{"compound": "cubic niobium monoxide", "space_group": "#221", "method": "DFT-PBEsol", "PBEsol temperature derivative of pressure at constant volume and 300 K [MPa/K]": 4.06, "PBEsol magnitude of the mean linear thermal expansivity at T = 300 K [ppm/K]": 5.2}
{"compound": "tetragonal Dy1 Na1 Pb2", "space_group": "#123", "method": "DFT-PBEsol", "PBEsol temperature derivative of pressure at constant volume and 300 K [MPa/K]": 2.68, "PBEsol adiabatic pressure derivative of temperature (∂T/∂p)_S at 300 K [K/GPa]": 11.1}